Sn2CaS3 (space group I4/mmm) by DFT-LDA => VRH shear modulus G 34.55 GPa, aggregate Young's modulus Y (VRH) 88.20 GPa, C11 116.0 GPa, C12 64.87 GPa, C13 18.31 GPa, C33 157.0 GPa
GaAlSc6N2 (space group Fm-3m) by DFT (r2SCAN) => density of states within about 0.4 eV of the Fermi energy 0.431 states/eV per atom, highest Γ-point phonon frequency of the simulation cell 519.3 1/cm, energy of mixing ΔE_mix (reference states: Sc3GaN and Sc3AlN, both in space group Pm-3m) 0.718 meV per atom
Au2CaSiTe4 (space group I-42m) by PBE0 => atomic volume 32.3 A^3/atom
YCo2Zn (space group R3m) by DFT (r2SCAN) => net magnetic moment μ 0.73 Bohr magnetons per atom
Al3RhMg2 (space group R-3m) by DFT (r2SCAN) => density of states within about 0.2 eV of the Fermi energy 0.305 states/eV per atom, polarization-averaged intraband plasma energy 5.044 eV, ħω_p,ab 5.033 eV, c-axis Drude plasma frequency 5.064 eV, (ρλ)_avg over directions 15.12 10⁻¹⁶ Ω m², ρλ perpendicular to the c-axis 15.07 10⁻¹⁶ Ω m²
CdAg2SiSSe3 (space group Cm) by HSE12 => electron effective mass 0.17 m_0
Hg6SeTe5 (space group Pmm2) by r²SCAN+rVV10 => heat of formation -0.16 eV atom⁻¹
Sn4HgCd3S4 (space group Cm), uniaxial strain ∥ [001]: +2% by DFT (PBEsol) => length of lattice vector a 11.96 Å, cell length b 7.893 Å, lattice parameter c 7.371 Å, ρ 6.493 g/cm3, average nearest-neighbor distance 2.678 Å, minimum distance from Cd to its nearest neighbors 2.726 Å
ScGe2SbTe5 (space group Cm) by HLE17 => electron effective mass 0.20 m_0
NiSiGe (space group Pmn21) by DFT-LDA => heat of formation -0.25 eV atom⁻¹
Mo3AsP2 (space group R32) by TM => heat of formation -0.58 eV atom⁻¹
Al2Ni3Ca (space group P6/mmm) by RPA@r²SCAN => heat of formation -0.44 eV atom⁻¹